Calculated properties

TlBi [Pm-3m] by r2SCAN+rVV10 -> E_f 0.1 eV per atom
Li2PdPtH2 [Cmmm] by r²SCAN -> minimum eigenvalue of the electron-phonon resistivity tensor ρe-ph at 300 K 3.02 μΩ·cm